Simulation summary

Crystal; System; Theory; Remark; Result
nitrided SiO2 on Si(001); Si dangling bond (backed by three Si, a centre of the Pb family) near the interface, 1.0 Å into the Si from interface 1, total charge 0, reaction: Si• + H2 → Si-H + H; LC-ωPBE; "one path at one site in one model; the released atom ends up bonded, not free; the same calculation in HSE06 missed its lab check"; "activation energy of the forward reaction 0.54 eV; reverse activation energy 0.46 eV; reaction energy ΔEr (EFS − EIS) 0.09 eV"
near-interface C dangling bond with three Si neighbours in SiO2 on the polar 4H-SiC surfaces; 0.8 Å into the 4H-SiC from interface 2, the C face, (000-1), of 4H-SiC against SiO2, total charge 0, reaction: C• + H2 → C-H + H; HISS; "one path at one site in one model; the H2 is bound to the site; the released atom ends up bonded, not free; a doubtful saddle; no saddle lies above both ends; the same calculation in HSE06 missed its lab check"; "activation energy of the forward reaction 0.00 eV; reverse activation energy 1.10 eV"